{"formula": "non-crystalline In–Ga–Zn oxide with [In]:[Ga]:[Zn] = 3:2:1", "case": "O atom (bonded to 3 In and 1 Zn; 3.99 Å from the defect) at an O vacancy (charge 0; the missing O was bonded to 4 In; nearest metals In at 1.7 Å, In at 2.1 Å, In at 2.1 Å, In at 2.3 Å and Ga at 3.3 Å)", "xc": "LAK on r²SCAN geometries", "remark": "such values missed their lab check; a learned potential made the glass", "quadrupole coupling C_Q of ¹⁷O [MHz]": 2.50}
{"formula": "Mg3CdTe4", "sg": "P-43m, No. 215", "case": "substitutional niobium on the magnesium site (NbMg), ordered alloy", "xc": "HSE06", "zero phonon line (hole capture at charge 0) [eV]": 1.87, "relaxation energy (hole capture at charge 0) [eV]": 0.29, "mean phonon energy (hole capture at charge 0) [meV]": 21, "lower bound on the Huang Rhys factor (hole capture at charge 0)": 13.8, "classical barrier to nonradiative capture (hole capture at charge 0) [eV]": 2.20, "emission peak if radiative (hole capture at charge 0) [eV]": 1.59}
{"formula": "adsorbate-free Ta(110)", "case": "surface Ta atom (bonded to H and 10 Ta; level with the adsorbate-free surface's top heavy atom; one of 2 alike) beside reacted HBr (split into Br (on Ta) and H (on Ta)), θ = 0.81 nm⁻²", "xc": "r²SCAN on r²SCAN+rVV10 geometries", "remark": "other products may be lower", "Bader charge of Ta (ground state) [e]": 0.09, "Bader charge of Ta (with the core hole, counting its charge) [e]": -0.61, "range of the initial-state Ta 4f7/2 shifts over the like atoms (highest less lowest) [eV]": 0.13}
{"formula": "amorphous In-Zn oxide (In:Zn = 1:1)", "case": "O atom (bonded to 3 In; 3.14 Å from the defect) at an O vacancy (charge +2; the missing O was bonded to 2 In and 2 Zn; nearest metals In at 2.1 Å, In at 2.2 Å, Zn at 2.4 Å, Zn at 2.7 Å and Zn at 3.3 Å)", "xc": "HSE06 on r²SCAN geometries", "remark": "such values missed their lab check; a learned potential made the glass; the sign means little, as η is near 1", "quadrupole coupling C_Q of ¹⁷O [MHz]": 3.64}
{"formula": "silver at the coincidence-lattice interface between the (111) face of Cu and the (110) face of W", "case": "interfacial solute density of one atom per 1.11 nm², 10:8 surface cells in coincidence at 5.3°, tungsten layer strained by -0.3% and -2.3%", "xc": "r²SCAN", "remark": "not checked against measurements; an idealized interface, with no sites tried inside the W; the conductor would break within itself first", "free-surface segregation energy from a substitutional site in bulk Cu (negative if bound) (solute on the Cu fracture surface) [eV]": -0.60}
{"formula": "zinc-blende GaAs", "sg": "F-43m", "case": "As on Ga's site next to N on As's site, charge 0, C3v symmetry, local vibrational mode: the highest of 2, 2-fold degenerate", "xc": "r²SCAN", "isotope shift of the harmonic wavenumber (¹⁵N in place of ¹⁴N at the defect's N) [cm-1]": -19.3}
{"formula": "Mg substituting for Ni at the Σ3 (111)[1-10] symmetric tilt grain boundary in CsCl-type NiAl", "case": "3.52 solute atoms per nm²", "xc": "LAK + Landauer transport", "remark": "the same calculation in r2SCAN missed its lab check on pure metals' clean boundaries; the solute changed the boundary's structure; may not be converged", "specific resistance added to the clean boundary's [fΩ m²]": 0.209, "specific resistance [fΩ m²]": 0.927, "mean electron reflection probability [%]": 50.0, "Landauer conductance per area [×10¹⁵ S/m²]": 0.5395}
{"formula": "ZnInGaO4", "sg": "R3m, No. 160", "case": "substitutional tantalum on the zinc site (TaZn), ordered structure, charge state +3, phonon-carrier scattering neglected, directionally averaged", "xc": "PBEsol (partly with r²SCAN force constants) + T-matrix and Boltzmann transport", "remark": "the same calculation in r2SCAN missed its lab check on dopants that give free carriers; the defect's scattering is probably a little low; the real, disordered material conducts heat much less well", "threshold defect concentration (lowering the lattice thermal conductivity at 300 K by 50%) [cm⁻³]": 3.6e+20}